Simulation summary

A neutral Mg vacancy in MgAu4CuAl2 (space group R-3m) (32-atom cell, from the pure elements) was studied in SevenNet-l3i5 (machine-learned potential), where its energy of formation equals 1.1 eV. Within MACE-MPA-0 (machine-learned potential), the (100) surface of YSc2ZrSb2 (space group I4mm) (4.2 Å film) is found to have a surface formation energy of 1.0 J/m2. Within LDA, the (010) surface plane of Hf1 Mo2 N4 Ti1 (space group C2/m, no. 12) (thickness t = 5.8 Å) (remark: doubtful: it includes the strain energy of another functional's geometry) is found to have a surface formation energy of 2.5 J/m2. Within OFR2, Pb replacing Sn (Pb_{Sn}) in Au5 Sn1 (space group R32, no. 155) (1-in-4 replacement) (remark: doubtful: it includes the strain energy of another functional's geometry) is found to have an energy of substitution of 0.3 eV.